DFT results

| Formula | Symmetry | Theory | Incompressibility [GPa] | experimental value |
|---|---|---|---|---|
| Th2PON | P3m1, trigonal | r²SCAN | 141 | - |
| Cu20Zn3Be7O40 | P3m1 | r²SCAN | 193 | - |
| FeRh3Al4 | Im-3m, cubic | r²SCAN | 197 | - |
| Nb3Mn3ZnSi2 | P-62c, hexagonal | r²SCAN | 154 | - |
| bismuth (Bi) | I41/amd, tetragonal | PBEsol | 55 | Bi (R-3m): bulk modulus = 31.5 GPa (300 K) |
| InGaGe2Te | Imma | r²SCAN+rVV10 | 52 | - |
| B2 cobalt aluminide | - | r²SCAN | 177 | bulk modulus = 162 GPa (CsCl type) |
| CsFeMoO5 | Pnma | r²SCAN+U | 22 | - |
| Mn2AuGa | I4/mmm, tetragonal | r²SCAN | 108 | - |
| Hf2TaWTc3Zn | P4mm, tetragonal | r²SCAN | 209 | - |
| ZrTi2O2 | Cmmm, orthorhombic | r²SCAN | 197 | - |
| NiScGa2S5 | R3m | r²SCAN+rVV10 | 48 | - |